First-principles data

- splitting of the silicon model compound Si(OH)3-SiH2F at the Si-Si bond by the HF2⁻ anion in water, 3 extra explicit H2O, [etchant] = 1 M, associative pathway: DLPNO-CCSD(T)/CBS//B3LYP-D4 plus ωB97M-V/SMD solvation (remark: this method missed its lab check) Gibbs free energy of activation ΔG‡ at 25 °C for the greatest climb from the reactants or any previously reached minimum 66.2 kJ/mol, log10 of the per-bond transition state theory rate in s⁻¹ at 25 °C in 1 M etchant 1.2
- the aqueous cleavage of the Si-N bond of Si(NHSiH3)2(NH2)-NH2 (a cluster model of silicon nitride) by H2F3⁻, 3 further explicit waters, etchant at 1 mol/L, an alternative to the lowest path found, associative path: r²SCAN-D4/SMD//B3LYP-D4 (remark: this method missed its lab check; ωB97M-V's Si-N barriers are far below those from measured etch rates) Gibbs free energy of activation ΔG‡ at 25 °C for the greatest climb from the reactants or any previously reached minimum 36.6 kJ/mol
- wet-chemical scission of the organosilicate low-k model compound Si(OSiH3)2(OH)–CH3 at its Si–C bond by F⁻ plus NH4⁺ in aqueous medium, reactants plus 3 explicit H2O, preformed etchant complex conc. 1 M, associative mechanism, alt. to lowest path found: LC-ωPBE-D3(BJ)/SMD//B3LYP-D4 (remark: this method missed its lab check) Gibbs free energy of activation ΔG‡ at 25 °C for the greatest climb from the reactants or any previously reached minimum 185.2 kJ/mol
- the aqueous oxidation of the Ge-Ge bond of Ge(OH)3-GeH3 (a cluster model of germanium) by ClO⁻, 3 further explicit waters, etchant at 1 mol/L, an alternative to the lowest path found, multistep oxidation: PBE0-D3(BJ)/SMD//B3LYP-D4 (remark: this method missed its lab check; only the oxidant's O transfer was searched, and its Cl transfer may be much faster; ωB97M-V's barriers for Ge and SiGe are far above those from measured etch rates) Gibbs free energy of activation ΔG‡ at 25 °C for the greatest climb from the reactants or any previously reached minimum 68.4 kJ/mol
- Si(NH2)3-NH2 + H2O reaction in aqueous solution (Si–N cleavage, silicon nitride cluster model), microsolvated by 4 additional waters, in pure water, associative channel, not the lowest located: LC-ωPBE-D3(BJ)/SMD//B3LYP-D4 (remark: this method missed its lab check; ωB97M-V's Si-N barriers are far below those from measured etch rates) Gibbs free energy of activation ΔG‡ at 25 °C for the greatest climb from the reactants or any previously reached minimum 76.0 kJ/mol
- acidic Si–Ge hydrolysis (cluster: Si(OH)3-GeH3, model for: SiGe, etchant: aq. H3O⁺), 3 extra explicit H2O, [etchant] = 1 M, associative pathway: PBE0-D3(BJ)/SMD//B3LYP-D4 (remark: this method missed its lab check; probably too high, as the hydronium must stay beside the bond; ωB97M-V's barriers for Ge and SiGe are far above those from measured etch rates) Gibbs free energy of activation ΔG‡ at 25 °C for the greatest climb from the reactants or any previously reached minimum 123.5 kJ/mol, log10 of the per-bond transition state theory rate in s⁻¹ at 25 °C in 1 M etchant -8.8
- Si–O bond cleavage in Si(OSiH3)3-OSiH3 (SiO2 cluster model) by HF2⁻ and NH4⁺ in aqueous solution, reactants plus 3 explicit H2O, preformed etchant complex conc. 1 M, associative mechanism, alt. to lowest path found: r²SCAN-D4/SMD//B3LYP-D4 (remark: this method missed its lab check) Gibbs free energy of activation ΔG‡ at 25 °C for the greatest climb from the reactants or any previously reached minimum 54.7 kJ/mol
- Si-O scission of Si(C6H5)(OH)2-OSiH3 by HF2⁻ in water, modelling a low-k film or a silane-derived monolayer, 3 extra explicit H2O, [etchant] = 1 M, associative pathway: ωB97M-V/C-PCM//B3LYP-D4 (remark: this method missed its lab check) Gibbs free energy of activation ΔG‡ at 25 °C for the greatest climb from the reactants or any previously reached minimum 51.8 kJ/mol, log10 of the per-bond transition state theory rate in s⁻¹ at 25 °C in 1 M etchant 3.7
- the aqueous cleavage of the Ge-O bond of Ge(OH)3-OGe(OH)3 (a cluster model of GeO2) by F⁻, 6 further explicit waters, etchant at 1 mol/L, an alternative to the lowest path found, associative path: LC-ωPBE-D3(BJ)/SMD//B3LYP-D4 (remark: this method missed its lab check) Gibbs free energy of activation ΔG‡ at 25 °C for the greatest climb from the reactants or any previously reached minimum 61.7 kJ/mol
- aqueous-phase oxidation of In(OH)2(H2O)-AsH2 (a model cluster for InAs) with Br2 at the In-As bond, 3 additional explicit waters, etchant concentration 1 mol L⁻¹, via a stepwise oxidation mechanism, not the lowest route located: ωB97M-V/SMD//B3LYP-D4 (remark: this method missed its lab check; rough, as a constrained structure stands in for a saddle; the metal has fewer neighbors than in many solids, so may react far more easily than its film; the metal may hold too few waters; ωB97M-V's barriers on metals are below measured ones) Gibbs free energy of activation ΔG‡ at 25 °C for the greatest climb from the reactants or any previously reached minimum 5.3 kJ/mol
- the aqueous oxidation of the Ge-H bond of GeH2(GeH3)-H (a cluster model of germanium) by peracetic acid with HF, 3 further explicit waters, etchant at 1 mol/L, its parts already together, one-step oxidation: ωB97M-V/SMD//B3LYP-D4 (remark: this method missed its lab check; B3LYP-D4 and ωB97M-V disagree, so the saddle may be misplaced; probably too high, as this functional overestimates saddles with a long O-O bond; ωB97M-V's barriers for Ge and SiGe are far above those from measured etch rates) Gibbs free energy of activation ΔG‡ at 25 °C for the greatest climb from the reactants or any previously reached minimum 131.2 kJ/mol, log10 of the pseudo-first-order Eyring rate constant per bond in s⁻¹ at 25 °C and 1 mol/L preassociated etchant -10.2
- aqueous HCl etching of the Ge-O bond in a Ge(GeH3)3-OGeH3 cluster modelling native germanium oxide, explicit solvation by 3 extra waters, 1 molar etchant in preassociated form, associative channel: ωB97M-V/SMD//B3LYP-D4 (remark: this method missed its lab check; rough, as its top isn't a saddle) Gibbs free energy of activation ΔG‡ at 25 °C for the greatest climb from the reactants or any previously reached minimum 22.8 kJ/mol, log10 of the pseudo-first-order Eyring rate constant per bond in s⁻¹ at 25 °C and 1 mol/L preassociated etchant 8.8
- aqueous oxidation of the Si-Si bond of SiH-Si at a corner of a ten-atom cage cut from silicon and capped with H, as on a (111) face (a cluster model of silicon) by peracetic acid with HF, +3 explicit H2O, [etchant] = 1 mol/L, preassociated, alternative to the lowest path, single-step oxidation: r²SCAN-D4/SMD//B3LYP-D4 (remark: this method missed its lab check) Gibbs free energy of activation ΔG‡ at 25 °C for the greatest climb from the reactants or any previously reached minimum 81.1 kJ/mol
- the aqueous cleavage of the Si-Ge bond of SiH3-GeH3 (a cluster model of SiGe) by water (helped by NH3), 3 further explicit waters, etchant at 1 mol/L, direct path with no adduct: r²SCAN-D4/SMD//B3LYP-D4 (remark: this method missed its lab check; ωB97M-V's barriers for Ge and SiGe are far above those from measured etch rates) Gibbs free energy of activation ΔG‡ at 25 °C for the greatest climb from the reactants or any previously reached minimum 64.2 kJ/mol, log10 of the per-bond transition state theory rate in s⁻¹ at 25 °C in 1 M etchant 1.5
- oxidation of SiF3-CH2SiH3 at the Si-C bond by CH₃CO₃H in water (a cluster model of SiC or SiCO), 3 additional explicit water molecules, 1 M etchant, stepwise oxidation: PBE0-D3(BJ)/SMD//B3LYP-D4 (remark: this method missed its lab check) Gibbs free energy of activation ΔG‡ at 25 °C for the greatest climb from the reactants or any previously reached minimum 113.7 kJ/mol, log10 of the per-bond transition state theory rate in s⁻¹ at 25 °C in 1 M etchant -7.1
- Si etch reaction in which OH⁻(aq) accompanied by N(CH3)4⁺(aq) cleaves the Si-Si bond of the model cluster SiH2F-SiH3, explicit solvation by 3 extra waters, 1 molar etchant in preassociated form, associative channel: PBE0-D3(BJ)/SMD//B3LYP-D4 (remark: this method missed its lab check; rough, as its top isn't a saddle) Gibbs free energy of activation ΔG‡ at 25 °C for the greatest climb from the reactants or any previously reached minimum 27.0 kJ/mol, log10 of the pseudo-first-order Eyring rate constant per bond in s⁻¹ at 25 °C and 1 mol/L preassociated etchant 8.1
- peroxyacetic acid oxidation of the Ge-Ge bond in Ge(GeH3)(SiH3)(OH)-GeH3, a cluster model of SiGe, in water, one-step oxidation, [etchant] = 1 M, 3 extra explicit H2O: ωB97M-V/SMD//B3LYP-D4 (remark: this method missed its lab check; ωB97M-V's barriers for Ge and SiGe are far above those from measured etch rates) Gibbs free energy of activation ΔG‡ at 25 °C for the greatest climb from the reactants or any previously reached minimum 119.6 kJ/mol, log10 of the per-bond transition state theory rate in s⁻¹ at 25 °C in 1 M etchant -8.2, log10 of the bimolecular Eyring rate constant per bond (L mol⁻¹ s⁻¹, 25 °C, dilute limit) -8.2
- cleavage of the Si–O bond in Si(CH2Cl)(CH3)2-OSiH3 (a model cluster for a silylated oxide or low-k dielectric) by aqueous OH⁻, 3 extra explicit H2O, [etchant] = 1 M, associative pathway: ωB97M-V/SMD//B3LYP-D4 (remark: this method missed its lab check) Gibbs free energy of activation ΔG‡ at 25 °C for the greatest climb from the reactants or any previously reached minimum 63.7 kJ/mol, log10 of the per-bond transition state theory rate in s⁻¹ at 25 °C in 1 M etchant 1.6, log10 of the bimolecular Eyring rate constant per bond (L mol⁻¹ s⁻¹, 25 °C, dilute limit) 1.6
- the aqueous cleavage of the Si-N bond of SiF3-NHSi(CH3)3 (a cluster model of SiCN) by acid hydrolysis with H3O⁺, 3 further explicit waters, etchant at 1 mol/L, associative path: LC-ωPBE-D3(BJ)/SMD//B3LYP-D4 (remark: this method missed its lab check; probably too high, as the hydronium must stay beside the bond; ωB97M-V's Si-N barriers are far below those from measured etch rates) Δ‡G at 25 °C (greatest increase from the reactants or any preceding local minimum, counting those off the path) 59.7 kJ/mol, log10 of the per-bond transition state theory rate in s⁻¹ at 25 °C in 1 M etchant 2.3
- Si-H bond scission in SiH3-H by HF2⁻ with NH4⁺ in water, explicit solvation by 3 extra waters, 1 molar etchant in preassociated form, associative channel: LC-ωPBE-D3(BJ)/SMD//B3LYP-D4 (remark: this method missed its lab check) Gibbs free energy of activation ΔG‡ at 25 °C for the greatest climb from the reactants or any previously reached minimum 73.8 kJ/mol, log10 of the pseudo-first-order Eyring rate constant per bond in s⁻¹ at 25 °C and 1 mol/L preassociated etchant -0.1
- Si–Si bond of the Si cluster SiH2F–SiH3 oxidized by aqueous CH3C(O)OOH in the presence of HF, 1 mol dm⁻³ preassociated etchant, 3 further water molecules treated explicitly, oxidation in more than one elementary step: LC-ωPBE-D3(BJ)/SMD//B3LYP-D4 (remark: this method missed its lab check) Gibbs free energy of activation ΔG‡ at 25 °C for the greatest climb from the reactants or any previously reached minimum 93.1 kJ/mol, log10 of the pseudo-first-order Eyring rate constant per bond in s⁻¹ at 25 °C and 1 mol/L preassociated etchant -3.5
- aqueous etching of the Si-C bond of Si(OH)F2-CH2SiH3, a cluster model of SiC or SiCO, by a pair of HF molecules, explicit solvation by 3 extra waters, 1 molar etchant in preassociated form, associative channel: ωB97M-V/C-PCM//B3LYP-D4 (remark: this method missed its lab check; B3LYP-D4 and ωB97M-V disagree, so the saddle may be misplaced) Gibbs free energy of activation ΔG‡ at 25 °C for the greatest climb from the reactants or any previously reached minimum 142.8 kJ/mol, log10 of the pseudo-first-order Eyring rate constant per bond in s⁻¹ at 25 °C and 1 mol/L preassociated etchant -12.2
- scission of the Si-N bond of Si(NH2)2(OH)-NH2 (a Si3N4 model cluster) by H2F3⁻ in aqueous solution, +3 explicit H2O, 1 M etchant, associative route, 2nd alternative to the lowest route found: DLPNO-CCSD(T)/CBS//B3LYP-D4 plus ωB97M-V/SMD solvation (remark: this method missed its lab check; ωB97M-V's Si-N barriers are far below those from measured etch rates) Gibbs free energy of activation ΔG‡ at 25 °C for the greatest climb from the reactants or any previously reached minimum 35.5 kJ/mol
- B–O bond cleavage in B(OH)2-OSi(OH)3 (a borosilicate glass cluster model) by HF in aqueous solution, 6 extra explicit H2O, [etchant] = 1 M, associative pathway: ωB97M-V/SMD//B3LYP-D4 (remark: this method missed its lab check) Gibbs free energy of activation ΔG‡ at 25 °C for the greatest climb from the reactants or any previously reached minimum 40.0 kJ/mol, log10 of the per-bond transition state theory rate in s⁻¹ at 25 °C in 1 M etchant 5.8, log10 of the bimolecular Eyring rate constant per bond (L mol⁻¹ s⁻¹, 25 °C, dilute limit) 5.8